r2SCAN + T-matrix and Boltzmann transport predicts that Pt on a lattice site in diamond (C) (charge +2, no free-carrier scattering, 1e20 defects/cm³) (remark: this method missed its lab check on dopants that give free carriers) has a relative lowering of the 300 K lattice thermal conductivity of 80 % and an added lattice thermal resistivity Δ(1/κ_L) at room temperature of 1.7 m K/kW.
HSE06 (partly with r2SCAN force constants) + T-matrix and Boltzmann transport gives a substitutional Sc impurity at the C site in 3C-CSi (F4̄3m, cubic) (charge +1, Sc relaxed off the site, like an interstitial beside a vacancy, no free-carrier scattering, 1e20 defects/cm³) (remark: the same calculation in r2SCAN missed its lab check on dopants that give free carriers; the defect's scattering is probably a little low; may not be converged in the phonon mesh; from a small supercell, whose images affect the defect strongly) a relative lowering of the 300 K lattice thermal conductivity of 63 % and an added lattice thermal resistivity Δ(1/κ_L) at room temperature of 3.2 m K/kW.
HSE06 (partly with r2SCAN force constants) + T-matrix and Boltzmann transport predicts that an interstitial N atom in α-Al₂O₃ (charge -3, no free-carrier scattering, 1e20 defects/cm³, averaged over directions) (remark: the same calculation in r2SCAN missed its lab check on dopants that give free carriers; the defect's scattering is probably a little low) has a relative lowering of the 300 K lattice thermal conductivity of 28 % and an added lattice thermal resistivity Δ(1/κ_L) at room temperature of 10 m K/kW.
PBEsol (partly with r2SCAN force constants) + T-matrix and Boltzmann transport predicts that a substitutional Cl impurity at the N site in wurtzite GaN (charge +2, no free-carrier scattering, 1e20 defects/cm³, averaged over directions) (remark: the same calculation in r2SCAN missed its lab check on dopants that give free carriers; the defect's scattering is probably a little low) has a relative lowering of the 300 K lattice thermal conductivity of 49 % and an added lattice thermal resistivity Δ(1/κ_L) at room temperature of 4.3 m K/kW.
r2SCAN + T-matrix and Boltzmann transport predicts that a substitutional Mg impurity at the Zn site in GaInO₄Zn (R3m, rhombohedral) (ordered model, neutral, 1e20 defects/cm³, averaged over directions) (remark: this method missed its lab check; the real, disordered material conducts heat much less well; probably a little high, from the phonon mesh) has a relative lowering of the 300 K lattice thermal conductivity of 5.7 % and an added lattice thermal resistivity Δ(1/κ_L) at room temperature of 2.4 m K/kW.
r2SCAN + T-matrix and Boltzmann transport predicts that a vacant P lattice site in zincblende GaP (F4̄3m, cubic) (charge +1, no free-carrier scattering, 1e20 defects/cm³) (remark: this method missed its lab check on dopants that give free carriers; the defect's scattering is probably a little low; a lower structure may have been missed; this charge state may not be the stable one; rough, as an atom is too loosely held to be harmonic) has a relative lowering of the 300 K lattice thermal conductivity of 79 % and an added lattice thermal resistivity Δ(1/κ_L) at room temperature of 36 m K/kW.
r2SCAN + T-matrix and Boltzmann transport gives Se on a lattice site in diamond-cubic Ge (Fd3̄m, cubic) (neutral, 1e20 defects/cm³) (remark: this method missed its lab check; rough, as its electronic state depends on the k-points; sensitive to a small gap between the defect's levels) a relative lowering of the 300 K lattice thermal conductivity of 41 % and an added lattice thermal resistivity Δ(1/κ_L) at room temperature of 12 m K/kW.
r2SCAN + T-matrix and Boltzmann transport gives a substitutional B impurity at the O site in MgO (Fm3̄m, cubic) (charge +3, B relaxed off the site, like an interstitial beside a vacancy, no free-carrier scattering, 1e20 defects/cm³) (remark: this method missed its lab check on dopants that give free carriers; the defect's scattering is probably a little low) a relative lowering of the 300 K lattice thermal conductivity of 36 % and an added lattice thermal resistivity Δ(1/κ_L) at room temperature of 10 m K/kW.
HSE06 (partly with r2SCAN force constants) + T-matrix and Boltzmann transport predicts that a substitutional H impurity at the N site in w-AlN (charge -1, 1 unpaired electron, H relaxed off the site, like an interstitial beside a vacancy, no free-carrier scattering, 1e20 defects/cm³, averaged over directions) (remark: the same calculation in r2SCAN missed its lab check on dopants that give free carriers; the defect's scattering is probably a little low; leaves out scattering by the defect's spin or reorientation; the change in the bonds probably reaches beyond the atoms calculated; from a small supercell, whose images affect the defect strongly; rough, as a distortion around the defect is nearly unstable) has a relative lowering of the 300 K lattice thermal conductivity of 69 % and an added lattice thermal resistivity Δ(1/κ_L) at room temperature of 6.7 m K/kW.
r2SCAN + T-matrix and Boltzmann transport predicts that a vacant O lattice site in monoclinic Ga₂O₃ (threefold (two tetrahedral Ga neighbors) O site, charge +2, no free-carrier scattering, 1e20 defects/cm³, averaged over directions) (remark: this method missed its lab check on dopants that give free carriers; the defect's scattering is probably a little low; probably a little high, from the phonon mesh; a lower structure may have been missed; this charge state may not be the stable one) has a relative lowering of the 300 K lattice thermal conductivity of 26 % and an added lattice thermal resistivity Δ(1/κ_L) at room temperature of 19 m K/kW.
r2SCAN + T-matrix and Boltzmann transport predicts that an interstitial Fe atom in diamond cubic Si (Fd3̄m, cubic) (neutral, 2 unpaired electrons, 1e20 defects/cm³) (remark: this method missed its lab check; leaves out scattering by the defect's spin or reorientation) has a relative lowering of the 300 K lattice thermal conductivity of 45 % and an added lattice thermal resistivity Δ(1/κ_L) at room temperature of 4.9 m K/kW.
r2SCAN + T-matrix and Boltzmann transport predicts that a substitutional C impurity at the B site in zincblende AsB (charge +1, no free-carrier scattering, 1e20 defects/cm³) (remark: this method missed its lab check on dopants that give free carriers) has a relative lowering of the 300 K lattice thermal conductivity of 53 % and an added lattice thermal resistivity Δ(1/κ_L) at room temperature of 0.77 m K/kW.
r2SCAN + T-matrix and Boltzmann transport predicts that a substitutional Ta impurity at the Ga site in zincblende AsGa (neutral, 2 unpaired electrons, 1e20 defects/cm³) (remark: this method missed its lab check; leaves out scattering by the defect's spin or reorientation) has a relative lowering of the 300 K lattice thermal conductivity of 39 % and an added lattice thermal resistivity Δ(1/κ_L) at room temperature of 15 m K/kW.
PBEsol (partly with r2SCAN force constants) + T-matrix and Boltzmann transport gives a substitutional Mg impurity at the Si site in zincblende Ge₀.₅Si₀.₅ (ordered model, charge -2, no free-carrier scattering, 1e20 defects/cm³) (remark: the same calculation in r2SCAN missed its lab check on dopants that give free carriers; the change in the bonds probably reaches beyond the atoms calculated; the real, disordered material conducts heat much less well) a relative lowering of the 300 K lattice thermal conductivity of 61 % and an added lattice thermal resistivity Δ(1/κ_L) at room temperature of 15 m K/kW.